{"formula": "MgHfRh₄Zn₂", "sg": "P4/mmm", "case": "neutral Hf on the Rh site, 32-atom supercell", "xc": "vdW-DF3-opt1", "near-Fermi-level density of states (DOS, window half-width ≈ 0.4 eV) [states/eV per atom]": 0.343}
{"formula": "NbAuAl", "sg": "P6̄m2", "case": "Ge substituting for Al, substituted fraction x = 1/12", "xc": "DFT-LDA", "remark": "doubtful: it includes the strain energy of another functional's geometry", "energy of substitution [eV]": 0.3}
{"formula": "CaOCl", "sg": "C2/m", "case": "sheet, 1 layer", "xc": "r2SCAN+D3(BJ)-ATM", "IP [eV]": 7.7}
{"formula": "HfMnIrRh", "sg": "F-43m", "case": "(110) surface, 6.6 Å film", "xc": "DFT (PBEsol)", "γ_surf [J m-2]": 2.1}
{"formula": "La₂NiGa₆", "sg": "Fm3̄m", "xc": "HSE06 hybrid DFT", "near-Fermi-level density of states (DOS, window half-width ≈ 0.2 eV) [states/eV per atom]": 0.238}
{"formula": "CaSiF6", "sg": "R-3", "xc": "DD-r2SCANH", "computed widest band gap in the vicinity of the Fermi level [eV]": 14.53, "computed electronic gap between occupied and empty levels [eV]": 14.53}
{"formula": "Nb4VGe3", "sg": "I4/mcm", "case": "(101) surface, 11.2 Å film", "xc": "HSE06 hybrid DFT", "near-Fermi-level density of states (DOS, window half-width ≈ 0.2 eV) [states/eV per atom]": 0.396}
{"formula": "Hf₃SSe₂Te₃", "sg": "R3", "case": "two-dimensional crystal, 1 layer thick", "xc": "HSE06+D3(BJ)", "computed E_gap [eV]": 0.5}
{"formula": "ScAgGa", "sg": "P6₃/mmc", "case": "(112̄0) surface, 6.7 Å thick", "xc": "GAM", "work function [eV]": 4.1}
{"formula": "YCo₂Ga₂", "sg": "I4/mmm", "case": "(100) surface, 4.0 Å thick", "xc": "PBEsol+SOC", "remark": "doubtful", "magnetic moment per atom [Bohr magnetons per atom]": 0.2}
{"formula": "RuFeCoGa", "sg": "F4̄3m", "case": "Ni substituting for Co, substituted fraction x = 1/8", "xc": "DFT (PBEsol)", "near-Fermi-level density of states (DOS, window half-width ≈ 0.4 eV) [states/eV per atom]": 0.724, "spin polarisation in the vicinity of the Fermi level [%]": 17.26, "net μ_spin per cell [μ_B]": 35, "maximum site-projected spin moment [μ_B]": 2.838}
{"formula": "Na₅H₄F", "sg": "R3̄m", "case": "neutral Na vacancy (site 3 of 3), 30 atoms per supercell, pure elements as reference", "xc": "MACE-MPA-0 (machine-learned potential)", "formation energy E_f [eV]": 1.1}
{"formula": "cubic potassium hexabromoiridate", "xc": "r2SCAN+SOC", "near-Fermi-level density of states (DOS, window half-width ≈ 0.4 eV) [states/eV per atom]": 0.421}
{"formula": "Ta5MoN6", "sg": "P-6", "case": "neutral N vacancy, 36-atom cell", "xc": "r2SCAN meta-GGA", "near-Fermi-level density of states (DOS, window half-width ≈ 0.4 eV) [states/eV per atom]": 0.246}
{"formula": "Sn₃PtS₇Se", "sg": "Cm", "case": "N substituting for S (site 4 of 5), substituted fraction x = 1/14", "xc": "r2SCAN meta-GGA", "energy of substitution [eV]": 2.9}
{"formula": "Fe4Pd4Ni", "sg": "I4/mmm", "case": "(001) surface, 3.6 Å film", "xc": "r2SCAN+rVV10", "work function [eV]": 4.5}
{"formula": "Nb2Si", "sg": "I4/mcm", "case": "(101) surface, 5.9 Å film", "xc": "DFT-LDA", "remark": "doubtful: it includes the strain energy of another functional's geometry", "γ_surf [J m-2]": 2.7}
{"formula": "Al₆PAs₅", "sg": "P4̄m2", "case": "neutral Al vacancy (site 1 of 3), 48-atom supercell", "xc": "HSE06 hybrid DFT", "computed electronic gap between occupied and empty levels [eV]": 0.000}
{"formula": "Hf5Ge3", "sg": "P63/mcm", "case": "W substituting for Ge, 1 in 12", "xc": "r2SCAN meta-GGA", "near-Fermi-level density of states (DOS, window half-width ≈ 0.4 eV) [states/eV per atom]": 0.523}
{"formula": "magnesium selenide", "sg": "P4₂/mnm", "case": "Bi substituting for Se, substituted fraction x = 1/16", "xc": "HSE06 hybrid DFT", "computed widest band gap in the vicinity of the Fermi level [eV]": 1.280, "computed electronic gap between occupied and empty levels [eV]": 1.280, "net μ_spin per cell [μ_B]": 1, "maximum site-projected spin moment [μ_B]": 0.338, "experimental value": "undoped MgSe (zinc blende, F-43m): band gap 4.05 eV (300 K)"}
{"formula": "HfWO4", "sg": "P4/nmm", "case": "(100) surface, 7.1 Å film", "xc": "DFT (PBEsol)", "remark": "doubtful: the cells may differ in a second way, such as a distortion that only some of them made, so their differences needn't come from the stated change", "work function [eV]": 3.6}
{"formula": "ZrCo2Al", "sg": "Pm-3m", "xc": "DFT (PBEsol)", "bulk modulus K [GPa]": 157}
{"formula": "Y₄PdGa₁₂", "sg": "Im3̄m", "case": "Sc substituting for Y, 25% Sc substitution", "xc": "TM", "near-Fermi-level density of states (DOS, window half-width ≈ 0.4 eV) [states/eV per atom]": 0.274}
{"formula": "L10 VPt", "case": "(110) surface, 9.4 Å thick", "xc": "WC", "remark": "doubtful: it includes the strain energy of another functional's geometry", "γ_surf [J m-2]": 3.0}
{"formula": "Hg₄SSe₃", "sg": "Amm2", "xc": "Stillinger-Weber (force field)", "Hill-averaged shear modulus GH [GPa]": 19.99, "E_Hill [GPa]": 53.52, "polycrystalline Poisson's ratio ν (Hill average)": 0.339, "polycrystalline P-wave velocity [km s⁻¹]": 3.175, "polycrystalline transverse sound velocity [km s⁻¹]": 1.568, "Debye temperature from elastic constants [K]": 173.9}
{"formula": "Ca₃Ir₂Ga", "sg": "R3̄c", "case": "Si substituting for Ga, substituted fraction x = 1/4", "xc": "HSE06 hybrid DFT", "energy of substitution [eV]": -0.6}
{"formula": "V₄GaPb", "sg": "P4/mmm", "xc": "DFT (PBEsol)", "atomic volume [Å^3/atom]": 15}
{"formula": "Sn₂GeSi₂", "sg": "C2/m", "case": "Sb substituting for Ge, substituted fraction x = 1/6", "xc": "vdW-DF-cx", "remark": "doubtful: it includes the strain energy of another functional's geometry", "energy of substitution [eV]": 0.8}
{"formula": "BiSb₃Se₆", "sg": "P2₁/m", "xc": "DFT (PBEsol)", "remark": "doubtful: the gap is so narrow that the bands may be inverted", "hole conductivity effective mass (directional harmonic mean) [m₀]": 0.499}
{"formula": "Ge₇Si₃C₆", "sg": "Cm", "xc": "DFT-LDA", "remark": "doubtful: it includes the strain energy of another functional's geometry", "ΔEf [eV atom⁻¹]": 0.6}
{"formula": "Cu₇Sn", "sg": "Fm3̄m", "case": "Sb substituting for Sn, substituted fraction x = 1/4", "xc": "r2SCAN meta-GGA", "near-Fermi-level density of states (DOS, window half-width ≈ 0.4 eV) [states/eV per atom]": 0.292}
{"formula": "Fe2Pd8Au", "case": "(001) film, about 12 Å thick (on the ordered crystal's own axes)", "xc": "HSE06 hybrid DFT", "remark": "doubtful: the cells may be in different spin or electronic states, so their differences needn't come from the stated change", "work function [eV]": 4.4}